DFT results

Q: What does DFT-PBEsol give for the (110) face of Ru2GeSi in P4/mmm (8.3 Å film)?
A: The D(E) averaged from about 0.2 eV below to about 0.2 eV above EF is 0.468 states/eV per atom.